Q: What does r2SCAN give for CoPd [Cmmm]?
A: The permittivity at 633 nm (ε1) is -6.5 and the permittivity at 633 nm (ε2) is 24.